crystal  space group  system  functional  remark  result
oxygen vacancy (V_O) in amorphous gallium zinc oxide with Ga:Zn = 1:2  -  averaged over 9 sites whose O site has 1 Ga and 3 Zn neighbours  HSE  a learned potential made the glass; not checked against measurements; the RPA puts such levels lower in energy  transition level below conduction band (+2/0, after any downhill hop at each charge) 0.22 eV
diamond cubic Si  Fd-3m  Pt on Si's site next to Sb on Si's site, charge 0, spin 1/2, about Cs symmetry, nucleus: Si with 4 Si at 2.35 to 2.37 Å, 5.94 Å from the atom with the most spin, mean of 2 alike  PBEsol on HSE06 geometries  the isotropic part lacks core polarization  isotropic ²⁹Si hyperfine coupling a -29.4 MHz; axial ²⁹Si hyperfine coupling b (A∥ = a + 2b) -2.17 MHz
pre-reactive complex for the protonolysis reaction MoCl₃F + HF → MoCl₂F₂ + HCl in the gas phase  -  2S+1 = 3  PW6B95-D3(BJ)//ωB97X-D3(BJ)  not checked against measurements  enthalpy at 298 K relative to the separated reactants -26.9 kJ/mol
gas-phase silylation Co(acac)2 + Si2H6 → Co(SiH3)(acac) + SiH3OC(CH3)(CHC(CH3)(O))  -  acac: acetylacetonate  transition-state theory with Eckart tunneling on ωB97M-V//ωB97X-D3(BJ)  not checked against measurements  log10 of the rate constant in cm³ molecule⁻¹ s⁻¹ (100 °C, high-pressure limit) -30.6; log10 of the rate constant in cm³ molecule⁻¹ s⁻¹ (200 °C, high-pressure limit) -27.3; log10 of the rate constant in cm³ molecule⁻¹ s⁻¹ (300 °C, high-pressure limit) -25.1; log10 of the rate constant in cm³ molecule⁻¹ s⁻¹ (400 °C, high-pressure limit) -23.5